DFT (PBEsol) run on WC (P-6m2), randomly located tungsten vacancy defects (V_W), 11.8 defects per 100 lattice sites, i.e. 24% of the W sublattice (remark: some light atoms bonded to each other; not fully relaxed) finished: shortest distance from W to the nearest W = 2.72 Å, shortest distance from W to the nearest C = 1.94 Å, shortest distance from C to the nearest C = 1.31 Å
DD-PBE0 on HSE06 geometries run on monoclinic HfO2 (P21/c), In on Hf's site, charge 0, spin 1/2, about C1 symmetry, nucleus: In with 7 O at 2.09 to 2.49 Å, part of the defect, 2.49 Å from the atom with the most spin (remark: a lower, rearranged state exists; the isotropic part lacks core polarization) finished: isotropic ¹¹⁵In hyperfine coupling a = -126 MHz, axial ¹¹⁵In hyperfine coupling b (A∥ = a + 2b) = 2.81 MHz